DFT results

compound  case  functional  remark  result
a 5-atom Nb cluster on hydroxylated monoclinic HfO2(-111), with 2.3 terminal OH and 2.3 bridging OH per nm²  lowest heaped or upright form  r²SCAN+rVV10  -  minimum Nb-Nb interatomic distance in the cluster 2.43 angstrom; minimum distance to surface O atoms 2.15 angstrom; sum of the Bader charges of the cluster atoms 1.07 e; cluster net spin magnetic moment from Hirshfeld analysis 0.5 Bohr magnetons; cluster adhesion energy referenced to the unrelaxed gas-phase cluster in its supported shape (positive means bound) 6.55 eV
Nb_3 on clean C54 TiSi<sub>2</sub>(001)  lowest-energy structure found, surface reactions included  r²SCAN+rVV10  may include a change of the surface itself; it reacts with the surface, and a lower structure may well be missing; the thin slab distorts; the surface is metastable, as it has a lower form  minimum Nb-Nb interatomic distance in the cluster 3.31 angstrom; minimum distance to surface Si atoms 2.41 angstrom; sum of the Bader charges of the cluster atoms 1.82 e; cluster net spin magnetic moment from Hirshfeld analysis 0.0 Bohr magnetons; cluster adhesion energy referenced to the unrelaxed gas-phase cluster in its supported shape (positive means bound) 18.89 eV
a 5-atom Nb cluster on bare GaAs(110)  lowest heaped or upright form  r²SCAN+rVV10  an atom lies within the surface  minimum Nb-Nb interatomic distance in the cluster 2.64 angstrom; minimum distance to surface As atoms 2.48 angstrom; sum of the Bader charges of the cluster atoms 3.28 e; cluster net spin magnetic moment from Hirshfeld analysis 0.4 Bohr magnetons; cluster adhesion energy referenced to the unrelaxed gas-phase cluster in its supported shape (positive means bound) 12.52 eV